SiAs2O5 (space group P-421m) by DFT-PBE → theoretical density 2.38 g/cm^3, formation energy with respect to competing phases 63 meV per atom, E_coh 5.00 eV/atom
NiSiTe (space group P21/c) by DFT-r2SCAN → enthalpy of formation -0.17 eV/atom
Cs3AgS2 (space group No. 167) by DFT-HSE06 → calculated E_g^dir 3.11 eV
Li3FeP2 (space group No. 224) by DFT-PBE → calculated E_g^dir 0.43 eV
CrBr2 (space group C2/m) by r²SCAN+rVV10 → theoretical density 4.44 g/cm^3, formation energy with respect to competing phases -30 meV per atom, E_coh 3.22 eV/atom; vs experiment: density = 4.236 g/cm³ (monoclinic, 298 K), cohesive energy = 3.18 eV per atom (heats of formation)
RbLi2F3 (space group Cmc21) by DFT-r2SCAN → average volume per atom 13.1 Å^3/atom
LiLuMgTe3 (space group R3m) by r²SCAN+rVV10 → average volume per atom 29.3 Å^3/atom
magnesium metavanadate (space group No. 139), no spin by r²SCAN+U → theoretical density 1.49 g/cm^3